DFT results

[r²SCAN+D3(BJ)] GeSSe (P21/c): mean distance from Ge to its 4 nearest neighbours = 2.297 Å
[r²SCAN] K3GeSe3 (C2/m): mean distance from Ge to its 4 nearest neighbours = 2.395 Å
[r²SCAN] Mg₂SiGePSb₃ (No. 1): mean distance from Ge to its 4 nearest neighbours = 2.578 Å
[HSE06] AlGe₃C₃N (No. 6): mean distance from Ge to its 4 nearest neighbours = 1.954 Å
[r²SCAN] Si5Ge3 (P1): mean distance from Ge to its 4 nearest neighbours = 2.434 Å